At the r²SCAN level, monoclinic Li₂(BF₄)F (#12) shows a formation energy of -3.16 eV per atom. At the r²SCAN level, hexagonal Cs-La-Hg-Cd compound CsLaHg₂Cd₂ (#187) shows a formation energy of -0.35 eV per atom.